Calculated properties

ωB97M-V with measured sublimation enthalpies run on reaction Ru(C6H6)(chd)(g) → Ru(s) + 5/3 C6H6(g) + C2H4(g), chd: 1,3-cyclohexadiene (remark: this method missed its lab check) finished: heat of reaction at 298 K (ΔH) = -1.20 eV
r2SCAN+rVV10 run on o-HfO2 (Pca2₁, polar), film orientation (101), biaxial strain ε = +2% (remark: not checked against measurements) finished: lattice constant a = 5.242 Å, b = 5.119 Å, unit-cell parameter c = 5.053 Å
LAK on r2SCAN geometries run on a-InGaZnO4 obtained at a quenching rate of 3 K ps⁻¹, Ga atom (bonded to 4 O; 3.31 Å from the defect) at an O vacancy (charge 0; the missing O was bonded to 2 In and 1 Ga; nearest metals Ga at 1.6 Å, In at 1.8 Å, In at 2.4 Å, Ga at 3.3 Å and Zn at 3.4 Å) (remark: such values missed their lab check; a learned potential made the glass) finished: ⁷¹Ga C_Q = -17.7 MHz
rev-vdW-DF2 run on bcc W(110) / one sheet of graphene / bcc W(110) junction, listed bottom to top, matched 8:11:8 in surface cells, largest strain 2%, twist angles 11° then 11° between close-packed rows of neighbouring layers, using the sheet's zigzag rows (remark: the same calculation in r2SCAN missed its lab check; an idealized interface; a layer is distorted or partly rebuilt) finished: work of adhesion (between the graphene and the upper W) = 1.21 J/m²
B3LYP-D4/C-PCM with no outer waters run on aqueous [WO(OH)2(H2O)3]⁺, distorted octahedral, doublet finished: maximum harmonic vibrational wavenumber = 3811 cm⁻¹
DFT-PBEsol run on anatase SnO2, stress-free, space group I41/amd, the ideal anatase cell's axes a ≤ b (remark: the same calculation in PBEsol on the r2SCAN+rVV10 structure missed its lab check) finished: high-frequency dielectric constant along a = 4.21, ε^∞_bb = 4.21, optical-frequency dielectric constant for E ∥ c = 4.29
ωB97M-V//ωB97X-D3(BJ) run on SbF2⁻ + Br dissociation channel of electron attachment to an isolated SbF2Br molecule (remark: not checked against measurements) finished: 0 K thermochemical limit for the reaction = 1.52 eV
harmonic transition-state theory on rev-vdW-DF2 run on the reaction CHOH* → COH* + H* on Pt(111) (remark: this method missed its lab check on barriers) finished: log10 of the forward rate constant in s⁻¹ at 200 °C = 8.8, log10 of the forward rate constant in s⁻¹ at 300 °C = 9.6, log10 of the forward rate constant in s⁻¹ at 400 °C = 10.1, common logarithm of the rate constant of the back reaction in s⁻¹ per site, at 300 °C and unit coverages = 2.6
RPBE run on Pd2Al3 (P-3m1) (remark: not checked against measurements) finished: E_f(Schottky) per formula unit, defects at infinite separation = 6.87 eV, energy to form two complementary antisites, unbound and far apart = 2.62 eV, formation energy of an Pd Frenkel pair (isolated vacancy and interstitial) = 1.41 eV, formation energy of an Al Frenkel pair (isolated vacancy and interstitial) = 2.22 eV
r2SCAN+rVV10 run on hexafluorobutadiene adsorbed on TiN(111), with a full layer of O in the places of the next N, and H on one O in three, coverage 1.08 per nm², reacted: split into C4HF5 (with H from the surface, unbound) and HF (with H from the surface, unbound), 1 C-F bond opened (remark: not checked against measurements; an idealized termination; other products may be lower) finished: energy of reactive adsorption from the gas phase, negative for exothermic adsorption = -2.59 eV
RPBE//rev-vdW-DF2 run on C6H6(ads) on Mo(321) (remark: the same calculation in rev-vdW-DF2 missed its lab check on binding energies) finished: harmonic Gibbs free energy of adsorption at 10 Pa and 200 °C = 0.22 eV, harmonic Gibbs free energy of adsorption at 10 Pa and 300 °C = 0.48 eV, harmonic Gibbs free energy of adsorption at 10 Pa and 400 °C = 0.74 eV
optB88-vdW//rev-vdW-DF2 run on CH3C(CH3)N* dissociation to CH3C(CH2)N* + H* over the hexagonal MoSi2(10-11) surface with Si termination (remark: not checked against measurements) finished: ΔE of reaction with adsorbates at infinite separation = 0.09 eV
HSE06-D3(BJ)//r2SCAN+rVV10 run on clean Si(001)-(2×1) surface, reaction SiCl4(g) → SiCl3* + Cl* (dissociative adsorption; the two halves go to the two atoms of one dimer) at whichever two nearby dimer atoms give the lowest path (bare Si and bare Si), periodic surface cell, 2.36 nm² (remark: r2SCAN+rVV10 missed its lab check on barriers) finished: barrier height referenced to the adsorbed state = 0.28 eV, relative energy of the transition state (zero = separated reactants) = -0.33 eV, reverse barrier = 2.47 eV, max(Ej − Ei) over all states i and later states j of the reaction path = 0.28 eV
rev-vdW-DF2 on r2SCAN+rVV10 geometries run on glassy TiO2, reaction Ti-O + H2 → Ti-H + H-O of one molecule with one Ti-O bond, attack on the Ti of an TiO5 unit at one 1.87 Å bond chosen for a low saddle point, leaving O shared by 3 Ti at 101° and 124° to that bond (remark: the same calculation in r2SCAN+rVV10 missed its lab check on reaction energies; a learned potential made the glass; other bonds change too; the search is unsure in glasses with a metal; reducing the cations instead may be far more favourable; the attacked bond doesn't fully break) finished: overall reaction energy from the free gas molecule and guest-free glass to the product (negative if downhill) = 0.84 eV
r2SCAN+rVV10 run on substrate-free Hf0.5Zr0.5O2 film with a thickness of 6 cation layers, cut parallel to the (100) plane of the polar Pca21 crystal, polar axis: c, cation order: alternating Hf/Zr planes, cell: 2×1, adsorbates: none (remark: not checked against measurements) finished: eff. coordination no., cation layer 1 from the positive-polarization side = 4.8, eff. coordination no., cation layer 2 from the positive-polarization side = 6.1, eff. coordination no., cation layer 3 from the positive-polarization side = 6.5, eff. coordination no., cation layer 4 from the positive-polarization side = 6.6, eff. coordination no., cation layer 5 from the positive-polarization side = 6.5, eff. coordination no., cation layer 6 from the positive-polarization side = 4.9
DFT-r2SCAN run on Ca2MgPt2 (Immm), r2SCAN structure, axes a < b < c finished: ρ₀λ product along a (constant mean free path approximation) = 13.1 ×10⁻¹⁶ Ω m², (ρ₀λ)_b, constant mean free path = 12.8 ×10⁻¹⁶ Ω m², ρ₀λ product along c (constant mean free path approximation) = 20.2 ×10⁻¹⁶ Ω m², resistivity scaling figure of merit ρλ (constant-λ approximation, from orientation-averaged σ) = 14.7 ×10⁻¹⁶ Ω m²